First-principles data

Ta4ZnGeC2 [P-6m2] by r2SCAN => Im ε_inter at ħω = 3 eV 15, Im ε_inter at ħω = 5 eV 9.7